Neutral oxygen in an interstitial position (O_i) in La2YRh4Sb3 (P-4m2, no. 115) (30-atom simulation cell) was studied in r2SCAN, where its N(E) within ~0.4 eV of E_F equals 0.612 states/eV per atom.
A neutral nitrogen-site vacancy (V_N) (site 6 of 6) in TaW3Mo2N6 (P3m1, no. 156) (48-atom simulation cell) was studied in r2SCAN, where its N(E) within ~0.4 eV of E_F equals 0.589 states/eV per atom.
Ba3ZrRu2O9 (P63/mmc, no. 194) was studied in LDA, where its N(E) within ~0.4 eV of E_F equals 0.483 states/eV per atom.
Sc substituting for Ta in D022 TaPd3 (I4/mmm) (20% Sc) was studied in PBEsol, where its N(E) within ~0.4 eV of E_F equals 0.408 states/eV per atom.
Pt5CdSi (P4/mmm, no. 123) was studied in HSE06, where its N(E) within ~0.4 eV of E_F equals 0.484 states/eV per atom.
Neutral carbon in an interstitial position (C_i) in YNi2Ga (P63/mmc, no. 194) (32-atom simulation cell) was studied in LDA, where its N(E) within ~0.4 eV of E_F equals 0.615 states/eV per atom.
Within HSEsol, a neutral rhodium-site vacancy (V_Rh) in ZrRhNiIn (F-43m, no. 216) (32-atom simulation cell) is found to have a N(E) within ~0.4 eV of E_F of 0.564 states/eV per atom.
Neutral antisite aluminum on the copper sublattice (Al_Cu) in Hf3RhCu2Al3 (P31m, no. 157) (54-atom simulation cell) was studied in PBEsol, where its N(E) within ~0.4 eV of E_F equals 0.595 states/eV per atom.
Within HSE06, WMoRuIr (Pmmm, no. 47) is found to have a N(E) within ~0.4 eV of E_F of 0.597 states/eV per atom.
Ti3VC3 (Cmcm, no. 63) was studied in vdW-DF-cx, where its N(E) within ~0.4 eV of E_F equals 0.463 states/eV per atom.
FeV2O4 (Fd-3m) was studied in v2-sregTM, where its N(E) within ~0.4 eV of E_F equals 0.684 states/eV per atom and its maximum atom-resolved spin moment equals 3.424 Bohr magnetons.
Within r2SCAN, a neutral tantalum-site vacancy (V_Ta) (next to 5 Si, 4 Ta and 6 Ti) in Ti5Ta5Si6 (Amm2, no. 38) (32-atom simulation cell) is found to have a N(E) within ~0.4 eV of E_F of 0.635 states/eV per atom.
Substitutional tin on the aluminum site (Sn_Al) in Y3Ni6Al2 (Im-3m, no. 229) (1-in-8 replacement) was studied in HSE06, where its N(E) within ~0.4 eV of E_F equals 0.421 states/eV per atom.
CrNi3Te4 (P-43m, no. 215) was studied in r2SCAN, where its N(E) within ~0.4 eV of E_F equals 0.717 states/eV per atom, its spin polarisation in the vicinity of the Fermi level equals 1.42 % and its maximum atom-resolved spin moment equals 2.796 Bohr magnetons.
Substitutional phosphorus on the silicon site (P_Si) (site 2 of 9) in GeSi9C2 (Pmm2, no. 25) (1-in-36 replacement) was studied in GFN1-xTB (tight binding), where its N(E) within ~0.4 eV of E_F equals 0.153 states/eV per atom.
In substituting for Mo (site 2 of 2) in TaMo3Se6Te2 (P-6m2) (11.1% In) was studied in HISS, where its N(E) within ~0.4 eV of E_F equals 0.293 states/eV per atom.
Within r2SCAN, substitutional nickel on the copper site (Ni_Cu) in Sr3Cu2Zn2As4 (P-3m1, no. 164) (1-in-6 replacement) is found to have a N(E) within ~0.4 eV of E_F of 0.107 states/eV per atom.
Within HSE12s, substitutional zirconium on the hafnium site (Zr_Hf) in Hf6O (R-3, no. 148) (1-in-24 replacement) is found to have a N(E) within ~0.4 eV of E_F of 0.379 states/eV per atom.
Within BEEF-vdW, a neutral zirconium-site vacancy (V_Zr) (site 3 of 3) in HfZr5N6 (P-6m2, no. 187) (48-atom simulation cell) is found to have a N(E) within ~0.4 eV of E_F of 0.269 states/eV per atom.
Within r2SCAN, TiTaNb (P3m1, no. 156) is found to have a N(E) within ~0.4 eV of E_F of 1.356 states/eV per atom.
Within HSE06, NbVCu2Ge4 (P4mm, no. 99) is found to have a N(E) within ~0.4 eV of E_F of 0.179 states/eV per atom.
Fe substituting for Ir in IrGaAl4 (Fddd) (1 in 4) was studied in vdW-DF2, where its N(E) within ~0.4 eV of E_F equals 0.395 states/eV per atom.
Within LDA, a neutral aluminum-site vacancy (V_Al) (site 2 of 3) in CuAl5 (P-6m2, no. 187) (24-atom simulation cell) is found to have a N(E) within ~0.4 eV of E_F of 0.397 states/eV per atom.
Within SOGGA, Ti16Al15Ge (I4/mmm, no. 139) is found to have a N(E) within ~0.4 eV of E_F of 0.876 states/eV per atom.
Within vdW-DF-cx, substitutional antimony on the tantalum site (Sb_Ta) (13-fold site) in Ta2Se (P4/nmm, no. 129) (with 25% antimony) (remark: doubtful: the average over energy may be far from the value at the Fermi level itself, and can even change the other way) is found to have a N(E) within ~0.4 eV of E_F of 0.543 states/eV per atom.
Within LAK, InGaSb2 (P4/mmm, no. 123) is found to have a N(E) within ~0.4 eV of E_F of 0.533 states/eV per atom.
Within LDA, substitutional tantalum on the niobium site (Ta_Nb) (site 2 of 3) in Nb3WS8 (Cm, no. 8) (1-in-9 replacement) is found to have a N(E) within ~0.4 eV of E_F of 0.561 states/eV per atom.
A neutral Co vacancy (next to 6 Co, 7 Ga and 1 Sn) in Co4Ga3Sn (R-3m) (32-atom cell) was studied in r2SCAN (remark: doubtful), where its N(E) within ~0.4 eV of E_F equals 0.368 states/eV per atom, its spin polarisation in the vicinity of the Fermi level equals 14.02 %, its net magnetic moment of the simulation cell (spin only) equals 6.949 Bohr magnetons and its maximum atom-resolved spin moment equals 1.142 Bohr magnetons.
A neutral gallium-site vacancy (V_Ga) (next to 2 N) in Ga4NP2Sb (Pmm2, no. 25) (32-atom simulation cell) was studied in r2SCAN+SOC, where its N(E) within ~0.4 eV of E_F equals 0.115 states/eV per atom.
Within mBEEF, Ni3Si4 (P-1, no. 2) is found to have a N(E) within ~0.4 eV of E_F of 0.312 states/eV per atom.
ZrTi3Sb2P2 (P3m1, no. 156) was studied in optB88-vdW, where its N(E) within ~0.4 eV of E_F equals 0.459 states/eV per atom.
Neutral antisite tin on the indium sublattice (Sn_In) (6-fold site) in SnGeIn4Se8 (R3m, no. 160) (28-atom simulation cell) was studied in r2SCAN-L, where its N(E) within ~0.4 eV of E_F equals 0.254 states/eV per atom.